compound, space group, case, measured, theory, remark, result
RuCoAl2, P4/mmm, "(110) surface plane, 10.3 Å thick film", -, GGA-PBEsol, -, average nearest-neighbor distance ⟨d_NN⟩ 2.475 Å; distance between the top and bottom atomic planes of the slab 8.328 Å; smallest interatomic separation 2.396 Å
NiAl2, P-3m1, "neutral interstitial H atom, 27-atom host supercell", -, LDA, -, electronic density of states near the Fermi level (within about 0.4 eV) 0.410 states/eV per atom
YGa3, P63/mmc, -, -, GGA-PBEsol, -, a-axis lattice constant 6.217 Å; lattice constant c 4.475 Å
RhCo, P-6m2, "(11-20) surface plane, 6.6 Å thick film", -, GGA-PBE, -, work function 4.42 eV
Al4B4N4AsP3, P-6m2, -, -, HSE06, -, theoretical band gap E_g 0.37 eV
GaB2Al3N6, P31m, -, -, GGA-PBE, -, hole effective mass (harmonic mean over directions) 0.689 mₑ; enthalpy of mixing ΔH_mix from the P3m1 end members GaAlN2 and BAlN2 -44.35 meV/atom
TaMoC2, P-6m2, "(11-20) surface plane, 4.4 Å thick film", -, r²SCAN, -, electronic density of states near the Fermi level (within about 0.2 eV) 0.568 states/eV per atom
Sc3AlInN5, Cm, -, -, r²SCAN, doubtful: it includes the strain energy of another functional's geometry, enthalpy of mixing ΔH_mix from the C2/m end members Sc3In2N5 and Sc3Al2N5 27.92 meV/atom
Pt2Pd2GeSi3, Pm, "Ga substituting for Si (site 2 of 3), 8.33% Ga", -, r²SCAN, -, a-axis lattice constant 5.639 Å; cell parameter along the b axis 3.568 Å; lattice constant c 6.091 Å; average nearest-neighbor distance at the 8-coordinate dopant site 2.669 Å; ΔV_atom/V_atom 0.242 %
SnSi5C6, P31m, "substitutional Ge impurity at the Si site (site 2 of 2), 1 out of 15", -, GGA-PBE, -, substitutional energy 1.19 eV
InGa2PAs2, P3m1, "(11-20) surface, 8.1 Å film", -, r²SCAN, -, E_vac − E_CBM 3.92 eV
Pt2Ni3, C2/m, "(100) surface plane, 7.5 Å thick film", -, GGA-PBE, -, electronic density of states near the Fermi level (within about 0.2 eV) 1.644 states/eV per atom; electron spin polarization in an energy window around E_F -69.46 %; highest spin moment of any atom 0.849 μB
CuInSnO4, Imma, "neutral In monovacancy, 28-atom cell, chemical potentials of the pure elements", -, GGA-PBEsol, -, ΔE_f 3.67 eV
rock-salt YN, -, "(110) surface plane, 8.6 Å thick film", bulk YN (Fm-3m): band gap = 1.5 eV, HSE06, -, theoretical band gap E_g 0.74 eV
MgZnSnSiN4, I-4, -, -, PET-MAD-S 1.6 (machine-learned potential), -, volume 12.0 A^3/atom
GeSb2SeTe3, -, free-standing 2D crystal, -, LDA, doubtful, E_vac − E_CBM 4.12 eV